AgIBr$_{2}$(100) (#12), 7.4 Å film by r2SCAN → calculated band gap 1.0 eV
Y$_{3}$AsS$_{2}$(10$\bar{1}$0) (#164), 13.6 Å film by HSE06 → calculated band gap 0.0 eV
AlZrTaO$_{6}$(100) (#102), 4.7 Å film by PBEsol → calculated band gap 3.7 eV
Pt12GaPbAl2 (I4/mmm) by LDA → calculated band gap 0.0 eV